We ran TASK on an O vacancy with Mg in place of Hf beside it near the interface of monoclinic HfO2(001) on amorphous SiO2 (0.2 Å from interface 1, on the monoclinic HfO2 side) (remark: one site in one model; the defect moves or rebonds away from this site; a nearby site is lower; a lower state of another sort isn't counted; involves a charge at which the stack's own anions bond to each other; the same calculation in HSE06 missed its lab check) and found that its +2/0 transition energy with respect to the valence-band top of monoclinic HfO2 is 1.53 eV.